Computed values

According to PBE0-D3(BJ)//ωB97X-D3(BJ), the gas-phase dissociative ionization e⁻ + Zr(iPr)Cl3 → Zr(iPr)Cl2⁺ + Cl + 2 e⁻ (remark: not checked against measurements) has a thermochemical threshold energy at 0 K of 11.52 eV. At the ωB97M-V//ωB97X-D3(BJ) level, dissociative electron attachment to gas-phase Si2Br6 yielding SiBr3SiBr2⁻ + Br (parent molecule: hexabromodisilane) (remark: not checked against measurements) shows a thermochemical threshold energy at 0 K of 0.33 eV.